Calculated properties

compound	symmetry	case	method	result
hexagonal FrLuO2	P63/mmc, No. 194	-	PBEsol	electron effective mass 0.38 m_e
monoclinic BaCaN4	C2, No. 5	-2% biaxial strain in the (001) plane	PBEsol	volume 14.7 Å³/atom